Calculated properties

According to transition-state theory on HSE06-D3(BJ)//r2SCAN+rVV10 with a ωB97M-V cluster correction, the etch step (*O)3SiCl + HF(g) + NH3(g) → (*O)2SiClF + *OH + NH3(g) (HF breaking the Si-O back bond, with NH3 as the proton's relay) on α-cristobalite SiO2(101) slab terminated with Cl at an areal density of 4.9 nm⁻² (1.63 nm² surface cell) (remark: r2SCAN+rVV10 missed its lab check on barriers; the products lie above the transition state) has a base-10 logarithm of the first-order rate constant in s⁻¹ for reaction of the adsorbed reactant at 25 °C of -0.6, a base-10 logarithm of the first-order rate constant in s⁻¹ for reaction of the adsorbed reactant at 250 °C of 4.3 and a base-10 logarithm of the first-order rate constant in s⁻¹ for reaction of the adsorbed reactant at 600 °C of 6.9.